ZnGeCl₆ (R3̄) was studied in PBE (remark: without LO-TO splitting), where its highest optical phonon frequency at Γ equals 291 cm-1.